Q: What does DFT (PBEsol) give for a (010) film of TaW (about 9 Å thick ({110} on the underlying cubic axes), with Ti for the outermost Ta)?
A: The electron work function is 4.66 eV.

Task: estimate the DFT (PBEsol) result for Mo$_2$C [P$\bar{3}$m1].
Answer: DOS near E$_F$ (about ±0.2 eV) 0.489 states/eV per atom and average band velocity magnitude at E$_F$ 6.191 10⁵ m/s

Q: What does MACE-MPA-0 (machine-learned potential) give for a (100) slab of Ga$_4$AlSb$_5$ [Imm2] (4.4 Å film)?
A: The surface energy per unit area is 0.39 J/m2.

Q: What does DFT (PBE) give for SrCa$_3$Mg$_8$ [P3m1]?
A: The lattice parameter a is 6.322 Å and the lattice constant c is 10.07 Å.

Q: What does r²SCAN+rVV10+SOC give for HfPtGe$_2$ [Pmn2$_1$] (remark: doubtful: it includes the strain energy of another functional's geometry)?
A: The enthalpy of formation is -0.52 eV atom⁻¹.

Task: estimate the PET-MAD-S 1.6 (machine-learned potential) result for Ga5AlP2NAs3 [Pm].
Answer: longitudinal sound speed in the polycrystalline material 5.448 km s⁻¹, polycrystalline transverse sound velocity 3.123 km s⁻¹ and Debye temperature (elastic) 381.7 K

Task: estimate the DFT (PBEsol) result for N substituting for O in wurtzite ZnO [P63mc] (4.17% N).
Answer: lattice parameter a 3.228 Å, lattice constant c 5.218 Å, mean dopant-site bond length (CN = 4) 1.925 Å and change in cell volume per atom -0.070 %

Q: What does SevenNet-l3i5+D3(BJ) (machine-learned potential) give for a sheet of WMo2S4Se2 [Cm] (2 layers)?
A: The cleaving energy is 0.57 J/m2.